{"formula": "La₂IrSi₃", "sg": "P6/mmm, no. 191", "xc": "r2SCAN", "occupation n_5d per La atom": 2.1, "occupied La 5d band center relative to the Fermi level [eV]": -2.53, "occupation n_4f per La atom": 0.2, "occupied La 4f band center relative to the Fermi level [eV]": -1.76, "occupation n_5d per Ir atom": 8.1, "occupied Ir 5d band center relative to the Fermi level [eV]": -2.69}
{"formula": "Ta₂PtTe₆", "sg": "C2/m, no. 12", "xc": "HSE06", "calculated band-gap energy [eV]": 0.0}
{"formula": "Ti₆IrZn₅", "sg": "Cmmm, no. 65", "xc": "r2SCAN", "C11 [GPa]": 254, "C12 [GPa]": 41.9, "C13 [GPa]": 125, "C22 [GPa]": 255, "C23 [GPa]": 130, "C33 [GPa]": 166}
{"formula": "CaYRh4Sn2", "sg": "P-6m2", "xc": "r2SCAN", "V_zz at the Sn nucleus [×10²¹ V/m²]": 16.3, "EFG asymmetry (Sn)": 0.00}